DFT results

r2SCAN gives an O atom (bonded to 3 In and 1 Zn; 3.18 Å from the defect) at an O vacancy (charge 0; the missing O was bonded to 3 In; nearest metals In at 1.8 Å, In at 1.9 Å, In at 2.3 Å, Ga at 3.2 Å and Zn at 3.6 Å) in low-density amorphous structure of InGaZnO₄ at 4.75 grams per cubic centimetre (remark: not checked against measurements; a learned potential made the glass; with the core hole its sign may differ) an initial-state contribution to the O 1s binding energy shift from the average over O atoms in the defect-free film of 0.07 eV and an initial-state contribution to the O 1s binding energy shift, referenced to the same atom with no defect present of -0.04 eV.
PBEsol ΔSCF on r2SCAN+rVV10 geometries predicts that a surface O atom (bonded to Si, and to Mo of the adsorbate; 0.3 Å below the adsorbate-free surface's top heavy atom) beside the adsorbed product of the step O-MoCl4* + BEt3 → O-MoEtCl3* + BEt2Cl (earlier: MoCl5 binds at O-H and loses Cl as HCl) on hydroxylated α-cristobalite SiO₂(101) (single silanols, 4.9 OH/nm²) (adsorbate coverage of 0.61 per nm²) (remark: its lab check passed, but had no case like this; the product may have lower forms) has an O 1s core ionization energy (relative to the vacuum level of the surface with no adsorbate, calibrated using one experimental peak) of 538.12 eV and an O 1s relative binding energy (substrate line set to zero) of 0.18 eV.